Task: estimate the SCAN result for a neutral Ti vacancy in Hf3TiN4 (Pm-3m) (32-atom cell, from the pure elements) (remark: doubtful).
Answer: E_f 1.66 eV